Computed values

When CoNbCl<sub>6</sub> in R3 is calculated with r2SCAN+U+rVV10, the formation energy per atom is -1.31 eV atom⁻¹.
We ran r²SCAN on K<sub>2</sub>BaHf<sub>2</sub>S<sub>6</sub> in C2/m and found that its formation energy per atom is -1.86 eV atom⁻¹.
We ran r²SCAN on RbRuO<sub>3</sub> in R-3 and found that its formation energy per atom is -1.36 eV atom⁻¹.
We ran GGA-PBE on Sb<sub>4</sub>Te<sub>2</sub>Se in R-3m and found that its formation energy per atom is -0.13 eV atom⁻¹.
We ran GGA-PBE on BaLa<sub>3</sub>PS<sub>4</sub> in Cmc2<sub>1</sub> and found that its formation energy per atom is -2.04 eV atom⁻¹.
We ran r²SCAN on Ni<sub>5</sub>ZnGe<sub>2</sub> in Pmm2 and found that its formation energy per atom is -0.19 eV atom⁻¹.
We ran PBE0 on NaTl<sub>2</sub>InF<sub>6</sub> in P-3m1 and found that its formation energy per atom is -2.34 eV atom⁻¹.
When Nb4Tl2C3 in P-3m1 is calculated with r²SCAN, the formation energy per atom is -0.42 eV atom⁻¹.
We ran r²SCAN on Sc<sub>2</sub>TiFeIr<sub>4</sub>B<sub>2</sub> in P4/mbm and found that its formation energy per atom is -0.91 eV atom⁻¹.
When CoBO2F in C2 is calculated with r2SCAN+rVV10, the formation energy per atom is -2.10 eV atom⁻¹.
We ran r2SCAN+U on Ba<sub>2</sub>Mn<sub>2</sub>O<sub>5</sub> in I4/mmm and found that its formation energy per atom is -2.46 eV atom⁻¹.
When BaSi<sub>6</sub>N<sub>8</sub> in Imm2 is calculated with r²SCAN, the formation energy per atom is -1.32 eV atom⁻¹.
We ran rev-vdW-DF2 on tungsten sulfoselenide in P-3m1 and found that its formation energy per atom is -0.71 eV atom⁻¹.
We ran GGA-PBE on La<sub>2</sub>SnO<sub>2</sub>S<sub>3</sub> in C2/m and found that its formation energy per atom is -2.07 eV atom⁻¹.
We ran GGA-PBE on MnRhP in P-62m and found that its formation energy per atom is -0.59 eV atom⁻¹.
When CoMnF<sub>4</sub> in Pm is calculated with r2SCAN+U, the formation energy per atom is -2.63 eV atom⁻¹.
When CaAlO(BO<sub>3</sub>) in P-6 is calculated with r²SCAN, the formation energy per atom is -3.09 eV atom⁻¹.
When Zr<sub>2</sub>AuAl<sub>3</sub> in R-3m is calculated with r²SCAN, the formation energy per atom is -0.68 eV atom⁻¹.
When ScZr<sub>2</sub>TaO<sub>8</sub> in I-42m is calculated with r²SCAN, the formation energy per atom is -3.56 eV atom⁻¹.
We ran GGA-PBE on LaPtBN in P4/nmm and found that its formation energy per atom is -1.10 eV atom⁻¹.
When SrInI3 in Cmcm is calculated with r2SCAN+rVV10, the formation energy per atom is -1.35 eV atom⁻¹.
We ran r²SCAN on WMoTe<sub>4</sub> in Pmn2<sub>1</sub> and found that its formation energy per atom is -0.21 eV atom⁻¹.
We ran GGA-PBEsol on scheelite-type calcium molybdate and found that its formation energy per atom is -2.59 eV atom⁻¹. As measured, it has a formation enthalpy of -2.6626 eV/atom (single crystal, 298 K).
We ran GGA-PBEsol on BaZn<sub>2</sub> in Imma and found that its formation energy per atom is -0.18 eV atom⁻¹.
When NaSnN in P6<sub>3</sub>mc is calculated with GGA-PBE, the formation energy per atom is -0.07 eV atom⁻¹.
We ran r²SCAN on Tl2Pt(CN)4 in P-1 and found that its formation energy per atom is 0.15 eV atom⁻¹.
We ran GGA-PBE on Co3B in Pnma and found that its formation energy per atom is -0.18 eV atom⁻¹.
When Mn<sub>5</sub>Ga<sub>2</sub>Sn in Imm2 is calculated with r2SCAN+rVV10, the formation energy per atom is -0.12 eV atom⁻¹.
When BaRuRhSb2 in P4/nmm is calculated with r²SCAN, the formation energy per atom is -0.65 eV atom⁻¹.
When Na<sub>3</sub>NiH<sub>5</sub> in P4/nmm is calculated with GGA-PBE, the formation energy per atom is -0.16 eV atom⁻¹.
We ran r²SCAN on Mn<sub>2</sub>WN<sub>4</sub> in Fd-3m and found that its formation energy per atom is -0.46 eV atom⁻¹.
We ran HSEsol on RbAuI3 in C2/m and found that its formation energy per atom is -0.74 eV atom⁻¹.